Computed values

Calculations on layered perovskite Sr<sub>2</sub>Nb<sub>2</sub>O<sub>7</sub> [Cmc2<sub>1</sub>] with BEEF-vdW (remark: doubtful: it includes the strain energy of another functional's geometry) yield an E<sub>f</sub> of -3.02 eV/atom.

Calculations on HfWS<sub>2</sub>Se<sub>2</sub> [C2/m] with TM (remark: doubtful: it includes the strain energy of another functional's geometry) yield an E<sub>f</sub> of -0.92 eV/atom.

Calculations on Zr<sub>2</sub>V<sub>3</sub>Ir [R-3m] with optB88-vdW yield an E<sub>f</sub> of -0.45 eV/atom.

With DFT-PBEsol, we obtain for PbSb<sub>2</sub>SnO<sub>6</sub> [R3] an E<sub>f</sub> of -1.28 eV/atom.

With SCAN, we obtain for Cd2InSbO6 [R3] (remark: doubtful: it includes the strain energy of another functional's geometry) an E<sub>f</sub> of -1.59 eV/atom.

With PET-OMAD-S (machine-learned potential), we obtain for SrAlGa<sub>4</sub> [P6/mmm] an E<sub>f</sub> of -0.28 eV/atom.

With DFT (LDA), we obtain for InAlO<sub>3</sub> [R-3] an E<sub>f</sub> of -2.67 eV/atom.

With DFT-PBEsol, we obtain for NbAg<sub>4</sub> [I4/m] an E<sub>f</sub> of 0.27 eV/atom.

Calculations on VPd<sub>7</sub> [Fm-3m] with hybrid DFT (HSE06) yield an E<sub>f</sub> of -0.25 eV/atom.

With PBEsol+D3(BJ), we obtain for CsLiSe [P-6m2] an E<sub>f</sub> of -1.31 eV/atom.

With MACE-MPA-0 (machine-learned potential), we obtain for Rb<sub>2</sub>AgNbO<sub>4</sub> [I-4] an E<sub>f</sub> of -1.93 eV/atom.

With hybrid DFT (HSE06), we obtain for TaNbGe [I4mm] (remark: doubtful: it includes the strain energy of another functional's geometry) an E<sub>f</sub> of -0.31 eV/atom.

Calculations on CdHg2Zn2Se5 [R3m] with DFT-PBEsol yield an E<sub>f</sub> of -0.44 eV/atom.

Calculations on MgSnP<sub>2</sub>O<sub>8</sub> [C2/m] with DFT (LDA) (remark: doubtful: it includes the strain energy of another functional's geometry) yield an E<sub>f</sub> of -2.61 eV/atom.

With DFT (LDA), we obtain for Na<sub>2</sub>GeSeTe [P2<sub>1</sub>/m] (remark: doubtful: it includes the strain energy of another functional's geometry) an E<sub>f</sub> of -0.63 eV/atom.

Calculations on D022 VNi<sub>3</sub> with SevenNet-l3i5 (machine-learned potential) yield an E<sub>f</sub> of -0.26 eV/atom.